Simulation summary

cubic In$_2$O$_3$, bismuth-for-indium substitution, charge 0, on the In site with 6 O at 2.13 to 2.23 Å, atom: O with 3 In at 2.13 to 2.23 Å and 1 Bi at 2.33 Å, 2.3 Å from the defect
functional: PBEsol ΔSCF on r2SCAN geometries
remark: such values missed their lab check
O 1s core-level shift (CLS) referenced to the ideal bulk crystal: -0.04 eV